Calculated properties

r²SCAN run on SnCuZr6 in Pm-3 finished: formation energy from the elements = -0.2 eV atom⁻¹
SevenNet-l3i5 (machine-learned potential) run on Zn5MgS4Te2 in R3 finished: formation energy from the elements = -0.8 eV atom⁻¹
r²SCAN run on PtPd2W in I4/mmm finished: formation energy from the elements = -0.1 eV atom⁻¹
SevenNet-0 (machine-learned potential) run on Cu7CdS5Se3 in P3m1 finished: formation energy from the elements = -0.2 eV atom⁻¹
r²SCAN+D3(BJ) run on Nb2Se5 in Pmmn finished: formation energy from the elements = -0.5 eV atom⁻¹
PBE+U run on Fe5TiLi6O12 in C2 finished: formation energy from the elements = -2.1 eV atom⁻¹
optB88-vdW run on Co8AgNiPt2 in P2/m (remark: doubtful: it includes the strain energy of another functional's geometry) finished: formation energy from the elements = 0.1 eV atom⁻¹
revTPSS run on ZnPd5Sb in P4/mmm (remark: doubtful: it includes the strain energy of another functional's geometry) finished: formation energy from the elements = -0.4 eV atom⁻¹
HSE06 run on NiIr2CoY2 in C2/m finished: formation energy from the elements = -0.5 eV atom⁻¹
HSE06 run on Ir2PtSi2 in P-3m1 finished: formation energy from the elements = -0.7 eV atom⁻¹
LDA run on Ag2BaGeSi in I4mm (remark: doubtful: it includes the strain energy of another functional's geometry) finished: formation energy from the elements = -0.3 eV atom⁻¹
PBEsol run on TiIr2Ni in I-4m2 finished: formation energy from the elements = -0.5 eV atom⁻¹
PBEsol run on Zn6AgRuSr2 in C2/m finished: formation energy from the elements = -0.1 eV atom⁻¹
vdW-DF3-opt1 run on Ga2TeS in P3m1, P3m1 site ordering, fraction of unlike pairs = 17% (remark: doubtful: it includes the strain energy of another functional's geometry) finished: formation energy from the elements = -0.4 eV atom⁻¹
OFR2 run on GeSi2C2Sn in I-4m2 (remark: doubtful: it includes the strain energy of another functional's geometry) finished: formation energy from the elements = 0.4 eV atom⁻¹
r²SCAN run on calcium scandium oxide in Fd-3m finished: formation energy from the elements = -3.7 eV atom⁻¹
HSE06 run on AlBaGeF in P4/nmm (remark: doubtful: it includes the strain energy of another functional's geometry) finished: formation energy from the elements = -1.8 eV atom⁻¹
HSE06 run on Sr2Au6Sn in Fm-3m (remark: doubtful: it includes the strain energy of another functional's geometry) finished: formation energy from the elements = -0.5 eV atom⁻¹
r²SCAN+rVV10 run on GeSn2S3Se3 in R3 finished: formation energy from the elements = -0.4 eV atom⁻¹
LDA run on CdLiRbSe2 in I-4m2 (remark: doubtful: it includes the strain energy of another functional's geometry) finished: formation energy from the elements = -1.0 eV atom⁻¹
MACE-MPA-0 (machine-learned potential) run on Sn2HgMgAs4 in I-4 finished: formation energy from the elements = -0.1 eV atom⁻¹
PBEsol run on Ag3Te6BrCl2 in P1 finished: formation energy from the elements = -0.2 eV atom⁻¹
vdW-DF-C09 run on Al4Pt2Ti in R-3m (remark: doubtful: it includes the strain energy of another functional's geometry) finished: formation energy from the elements = -0.8 eV atom⁻¹
SevenNet-0 (machine-learned potential) run on PtZn2O4 in Imma, Imma site ordering, fraction of unlike pairs = 46% finished: formation energy from the elements = -0.8 eV atom⁻¹